Computed values

Crystal; Symmetry; Case; Method; Result; experiment
WZrSe4; P-6m2; -; PBE+D3(BJ); formation energy from the elements -0.80 eV per atom; -
rubidium aluminate; Pna2_1; (001) plane strained biaxially by -3%; PBE; "distance from rubidium to the furthest atom in its first coordination sphere 3.017 angstrom; lattice strain Δd/d0 of the (001) planes 2.398 %"; -
CaCrGeO5; C2/c; -; r2SCAN; net spin moment 0.25 μ_B/atom; -
ordered W0.75Mo0.25Si2; P2/m; (010) plane strained biaxially by -3%; PET-MAD-S 1.6 (machine-learned potential); "energy relative to the unstrained structure 45.52 meV/atom; ⟨σ∥⟩ (tension positive) -19.74 GPa"; -
Co7Mn; P4/mmm; -; LDA; "near-Fermi-level density of states (DOS, window half-width ≈ 0.2 eV) 1.476 states/eV per atom; near-EF spin polarization -64.75 %; highest spin magnetic moment among all atomic sites 2.751 μB"; -
Cd3SSe2; I-4m2; -; PBE; V/N 28.5 Å^3/atom; -
Mo2S3Te; P-6m2; -; PBE+D3(BJ); "a-axis length 3.227 angstrom; c-axis length 24.98 angstrom; crystallographic density Dx 6.129 g/cm³; average nearest-neighbor distance ⟨dNN⟩ 2.484 angstrom; distance from sulfur to the closest atom in its first coordination shell 2.416 angstrom; distance from sulfur to the furthest atom in its first coordination sphere 2.419 angstrom"; -
Cr2S2Se; -; sheet; PBEsol; workfunction 5.18 eV; -
gallium antimonide; -; with the lattice vectors of GaBi; PBE; "transverse acoustic velocity vT in polycrystalline form 2.294 km s⁻¹; ΘD (elastic) 231.1 K"; "unstrained GaSb (F-43m): transverse speed of sound = 2.52 km/s; unstrained GaSb (ZnS type, F-43m): Debye temperature = 270 K"
Pb8SeTe7; C2/m; -; PBE; V/N 34.7 Å^3/atom; -
ZnFeGa4O8; F-43m; at 9 GPa; SevenNet-0 (machine-learned potential); V/N 10.4 Å^3/atom; -
Ru2LaLiO6; Imm2; -; PBEsol; net spin moment 0.11 μ_B/atom; -